Q: What does GGA-PBEsol give for Sn_6/β-Si3N4(10-10) with surface NH2 and NH densities of 4.5 and 4.5 nm⁻², respectively (lowest-energy structure found, unreacted with the surface) (remark: the same calculation in r2SCAN+rVV10 missed its lab check; the program warned about an electronic state)?
A: The E_b = (E_slab + n E_atom − E_cluster/slab)/n is 3.01 eV.

Q: What does r²SCAN+rVV10 give for Pd_4/SiO2(101) (α-cristobalite, 2.4 OSiMe3 nm⁻², 2.4 OH nm⁻²) (lowest-energy structure found, unreacted with the surface) (remark: this method missed its lab check; may include a change of the surface itself; an atom lies within the surface)?
A: The E_b = (E_slab + n E_atom − E_cluster/slab)/n is 2.48 eV.